a single F adatom on bare rutile TiO2(110) by DFT (PBEsol) (remark: not checked against measurements; depends on the slab's thickness) → adsorption energy from the free atom (negative if bound) -2.962 eV
dissociation of adsorbed Mo(C$_6$H$_6$)$_2$ into adsorbed Mo(C$_6$H$_6$) and C$_6$H$_6$ on the (110) surface of tetragonal MoSi$_2$, Mo/Si-terminated by optB88-vdW//rev-vdW-DF2 (remark: the same calculation in rev-vdW-DF2 missed its lab check; DFT didn't follow the whole path) → activation barrier from the adsorbed reactant 1.30 eV, energy of the transition state relative to the gas-phase reactant 0.31 eV
amorphous 1:4:1 indium-gallium-zinc oxide, Ga atom (neighbours O at 1.79, 1.80, 1.89 and 1.91 Å; nearest metal In at 2.80 Å; 2.71 Å from the defect) at an O vacancy (charge +2; the missing O was bonded to 3 Ga; nearest metals Ga at 2.4 Å, Ga at 2.7 Å, Ga at 2.9 Å, Ga at 3.3 Å and Ga at 3.5 Å) by HSE06 ΔSCF on r2SCAN geometries (remark: not checked against measurements; a learned potential made the glass; without the cell's charged background, about 0.2 eV higher per unit of positive charge) → core-level Ga 2p binding-energy shift (relative to its element's mean in the defect-free film) 0.43 eV
F-covered α-cristobalite SiO$_2$(101), 4.9 F per nm², ligand transfer F* + ZrCl4 → Cl* + ZrFCl3, which hands Cl to a top Si atom (originally bonded to 3 O and 1 F), simulation cell with a 1.63 nm² cross-section parallel to the surface by RPBE//r2SCAN+rVV10 (remark: not checked against measurements) → adsorption energy before reaction (negative if bound) 0.30 eV, reaction energy (from the separated reactants to the separated products) 0.28 eV, reaction energy (from the separated reactants to the adsorbed products, before desorption) 0.62 eV, desorption energy of the gaseous product -0.34 eV